Calculated properties

[r²SCAN on HSE06 geometries] C (Fd-3m), Mg on C's site next to S on C's site, charge -1, spin 1/2, about Cs symmetry, nucleus: C with 3 C at 1.47 to 1.52 Å and 1 Mg at 1.80 Å, 2.61 Å from the atom with the most spin (remark: this charge is never the stable one; probably depends on the cell's size; in a test radical the isotropic part was over 25% off the all-electron value): isotropic ¹³C hyperfine coupling a = 22.8 MHz, axial ¹³C hyperfine coupling b (A∥ = a + 2b) = 2.07 MHz
[DD-PBE0 on HSE06 geometries] 4H-SiC (#186), Ag dopant on a Si site, 4H polytype, charge 0, spin 3/2, on the hexagonal site of Si, about C3v symmetry, nucleus: C with 4 Si at 1.87 to 1.89 Å, 4.78 Å from the atom with the most spin, mean of 6 alike: isotropic ¹³C hyperfine coupling a = 4.05 MHz, axial ¹³C hyperfine coupling b (A∥ = a + 2b) = 1.68 MHz, net spin on the atom (in its Voronoi cell) = 0.043 electrons